Computed values

According to r2SCAN, CaLaNi4Sn2 (space group P-6m2) has a tin 5s occupation number per atom of 1.4, an E<sub>F</sub>-referenced center of mass of the occupied Sn 5s partial DOS of -8.26 eV, a tin 5p occupation number per atom of 3.3 and an E<sub>F</sub>-referenced center of mass of the occupied Sn 5p partial DOS of -3.14 eV.
At the r2SCAN+U level, Ti<sub>11</sub>MgO<sub>20</sub> (space group Cm, #8) shows a titanium 3d occupation number per atom of 2.0, a centre of gravity of the occupied Ti 3d states with respect to the top of the valence band of -4.80 eV, an oxygen 2p occupation number per atom of 5.0 and a centre of gravity of the occupied O 2p states with respect to the top of the valence band of -5.32 eV.
At the r2SCAN+U level, VScZnO<sub>4</sub> (space group C2/m, #12) shows a zinc 3d occupation number per atom of 9.9, a centre of gravity of the occupied Zn 3d states with respect to the top of the valence band of -5.98 eV, a scandium 3d occupation number per atom of 1.2, a centre of gravity of the occupied Sc 3d states with respect to the top of the valence band of -4.52 eV, a vanadium 3d occupation number per atom of 3.1 and a centre of gravity of the occupied V 3d states with respect to the top of the valence band of -2.27 eV.
According to r2SCAN+rVV10, C6H4AgN3O3 (space group P-1, triclinic) has a silver 4d occupation number per atom of 9.8, a centre of gravity of the occupied Ag 4d states with respect to the top of the valence band of -1.77 eV, a carbon 2p occupation number per atom of 2.2, a centre of gravity of the occupied C 2p states with respect to the top of the valence band of -5.89 eV, an oxygen 2p occupation number per atom of 4.7 and a centre of gravity of the occupied O 2p states with respect to the top of the valence band of -3.76 eV.
At the r2SCAN level, RhMgBaSi (space group P4/nmm, #129) shows a barium 5p occupation number per atom of 6.0, an E<sub>F</sub>-referenced center of mass of the occupied Ba 5p partial DOS of -14.03 eV, a rhodium 4d occupation number per atom of 8.4, an E<sub>F</sub>-referenced center of mass of the occupied Rh 4d partial DOS of -3.15 eV, a silicon 3p occupation number per atom of 3.1 and an E<sub>F</sub>-referenced center of mass of the occupied Si 3p partial DOS of -2.97 eV.
According to r2SCAN, RuTa<sub>3</sub>N (space group Cmcm, #63) has a tantalum 5d occupation number per atom of 3.7, an E<sub>F</sub>-referenced center of mass of the occupied Ta 5d partial DOS of -3.11 eV, a ruthenium 4d occupation number per atom of 7.3, an E<sub>F</sub>-referenced center of mass of the occupied Ru 4d partial DOS of -3.13 eV, a nitrogen 2p occupation number per atom of 4.1 and an E<sub>F</sub>-referenced center of mass of the occupied N 2p partial DOS of -6.79 eV.
According to r2SCAN+rVV10, C<sub>24</sub>H<sub>46</sub>Cl<sub>2</sub>P<sub>2</sub>Pt (space group P-1, #2) has a chlorine 3p occupation number per atom of 5.5 and a centre of gravity of the occupied Cl 3p states with respect to the top of the valence band of -2.22 eV.
According to r2SCAN+rVV10, CoGd<sub>5</sub>Sb<sub>2</sub> (space group Pnma, #62) has a gadolinium 5d occupation number per atom of 2.2, an E<sub>F</sub>-referenced center of mass of the occupied Gd 5d partial DOS of -2.10 eV, a gadolinium 4f occupation number per atom of 7.0, an E<sub>F</sub>-referenced center of mass of the occupied Gd 4f partial DOS of -5.69 eV, a cobalt 3d occupation number per atom of 7.8 and an E<sub>F</sub>-referenced center of mass of the occupied Co 3d partial DOS of -2.25 eV.
According to r2SCAN, SnAlCu<sub>6</sub> (space group Pmm2, #25) has a tin 5p occupation number per atom of 3.4 and an E<sub>F</sub>-referenced center of mass of the occupied Sn 5p partial DOS of -4.18 eV.
According to r2SCAN, SnGa<sub>5</sub>Ca<sub>2</sub> (space group Cmcm, #63) has a tin 5p occupation number per atom of 3.3 and an E<sub>F</sub>-referenced center of mass of the occupied Sn 5p partial DOS of -2.72 eV.
At the r2SCAN level, Mg<sub>6</sub>Sc<sub>2</sub>Y (space group P6/mmm, #191) shows an yttrium 4d occupation number per atom of 2.8, an E<sub>F</sub>-referenced center of mass of the occupied Y 4d partial DOS of -1.22 eV, a scandium 3d occupation number per atom of 2.0 and an E<sub>F</sub>-referenced center of mass of the occupied Sc 3d partial DOS of -0.90 eV.
At the r2SCAN level, AlZn<sub>4</sub>Ca<sub>5</sub> (space group P4/mmm, #123) shows a zinc 3d occupation number per atom of 10, an E<sub>F</sub>-referenced center of mass of the occupied Zn 3d partial DOS of -7.14 eV, an aluminum 3p occupation number per atom of 3.0 and an E<sub>F</sub>-referenced center of mass of the occupied Al 3p partial DOS of -1.44 eV.